Computed values

Formula & Symmetry & Functional & Energy of formation [eV/atom] \\
\hline
W-Pt-Ni compound W$_{3}$Pt$_{2}$Ni & P4/mmm & hybrid DFT (HSE06) & -0.06 \\